Simulation summary

Within DFT (LDA), an In substitutional on Al (InAl) in hexagonal Ti2AlN (P63/mmc, No. 194) (1 in 8) (remark: doubtful: it includes the strain energy of another functional's geometry) is found to have an energy of substitution of 0.35 eV.

Within DFT-PBE, a (100)-oriented surface of monoclinic FeMoSi2 (P21, No. 4) (9.3 Å film) (remark: doubtful: it includes the strain energy of another functional's geometry) is found to have a surface energy γ of 2.65 J m-2.

A (10-10)-oriented surface of hexagonal LiZrTa (P63/mmc, No. 194) (8.2 Å film) was studied in PET-OMat-S (machine-learned potential), where its surface energy γ equals 1.38 J m-2.

A neutral Si vacancy in Si2N2O (Cmc21) (30-atom cell, from the pure elements) was studied in PBE+D3 (remark: doubtful: it includes the strain energy of another functional's geometry), where its E_form equals 12.56 eV.